Simulation summary

Ag₃AlGa₂S₆ [P31m, #157] was studied in rev-vdW-DF2 (remark: doubtful: it includes the strain energy of another functional's geometry), where its energy of formation equals -0.59 eV per atom. BaSr2CaSe4 [Cmmm] was studied in HSE06 hybrid DFT, where its energy of formation equals -2.24 eV per atom. Within WC, SrSnO₃ [R3̄c, #167] is found to have an energy of formation of -2.31 eV per atom. Within vdW-DF-C09, Cd₃STe₂ [Cmc2₁, #36] is found to have an energy of formation of -0.42 eV per atom. Within PET-OMat-S (machine-learned potential), CdBeZn₂S₄ [R3m, #160] is found to have an energy of formation of -0.76 eV per atom. Within HSE06 hybrid DFT, Cu₂AlTlSe₄ [I4̄, #82] (remark: doubtful: it includes the strain energy of another functional's geometry) is found to have an energy of formation of -0.57 eV per atom. K₂NaYI₆ [R3, #146] was studied in WC (remark: doubtful: it includes the strain energy of another functional's geometry), where its energy of formation equals -1.81 eV per atom. Within r2SCAN meta-GGA, PtN2 [Pa-3] is found to have an energy of formation of 0.35 eV per atom. Hf3Ti3Mo2Ga4 [C2/m] was studied in SevenNet-0 (machine-learned potential), where its energy of formation equals -0.43 eV per atom. SrAg3Ga [I4mm] was studied in MS1, where its energy of formation equals -0.28 eV per atom. TiTaAl₂ [P2/m, #10] was studied in OFR2 (remark: doubtful: it includes the strain energy of another functional's geometry), where its energy of formation equals -0.14 eV per atom. CdBi₂PbO₆ [R3, #146] was studied in DFT-LDA, where its energy of formation equals -1.20 eV per atom.